Computed values

gaseous LiC10H28NOSi2 in the saturated vapor over solid Li2(hmds)2(C4H10O)2 (C4H10O has SMILES CCOCC), molecular crystal, space group P-4n2, 2 formula units per primitive cell
functional: r2SCAN-D4//rev-vdW-DF2
remark: the same calculation in rev-vdW-DF2 missed its lab check on differences between like compounds; melting and decomposition are ignored; this method overstates metal-organics' vapor pressures, on average over tenfold; a very soft mode may overstate the entropy and pressure
molar fraction at a saturation vapour pressure of 1 Torr: 0.17

gaseous CdC14H28N2S4 in the saturated vapor over solid Cd2(C7H14NS2)4 (C7H14NS2 has SMILES CC(C)N(C(=S)[S-])C(C)C), molecular crystal, space group P21/c, 2 formula units per primitive cell
functional: r2SCAN-D4//rev-vdW-DF2
remark: the same calculation in rev-vdW-DF2 missed its lab check on differences between like compounds; melting and decomposition are ignored; this method overstates metal-organics' vapor pressures, on average over tenfold
molar fraction at a saturation vapour pressure of 1 Torr: 1

gaseous Zn4(C5H9O)4(Et)4 in the saturated vapor over solid Zn4(C5H9O)4(Et)4 (C5H9O has SMILES [O-]CC1CCC1), 2 formula units per primitive cell of the I41/a molecular crystal
functional: r2SCAN-D4//rev-vdW-DF2
remark: the same calculation in rev-vdW-DF2 missed its lab check on differences between like compounds; melting and decomposition are ignored; this method overstates metal-organics' vapor pressures, on average over tenfold
molar fraction at a saturation vapour pressure of 1 Torr: 1

gaseous Mo2Cl10 in the saturated vapor over solid Mo2Cl10, molecular crystal, space group P21/c, 4 formula units per primitive cell
functional: PBE0-D4//rev-vdW-DF2
remark: the same calculation in rev-vdW-DF2 missed its lab check on differences between like compounds; melting and decomposition are ignored; the crystal's vibrations may need more k-points; the crystal's electronic state is unsure
molar fraction at a saturation vapour pressure of 1 Torr: 2.2e-05

gaseous Cu4(C3H9O3P)4(O2CCF3)4 in the saturated vapor over solid Cu4(C3H9O3P)4(O2CCF3)4 (C3H9O3P has SMILES COP(OC)OC), ordered model of a disordered molecular solid, P-1 symmetry, primitive-cell Z = 2
functional: r2SCAN-D4//rev-vdW-DF2
remark: the same calculation in rev-vdW-DF2 missed its lab check on differences between like compounds; melting and decomposition are ignored; this method overstates metal-organics' vapor pressures, on average over tenfold
molar fraction at a saturation vapour pressure of 1 Torr: 0.12

gaseous MgC4H10O in the saturated vapor over solid Mg4(OiPr)4(Me)4, 2 formula units per primitive cell of the P2/c molecular crystal
functional: r2SCAN+rVV10//rev-vdW-DF2
remark: the same calculation in rev-vdW-DF2 missed its lab check on differences between like compounds; melting and decomposition are ignored
molar fraction at a saturation vapour pressure of 1 Torr: 7.5e-14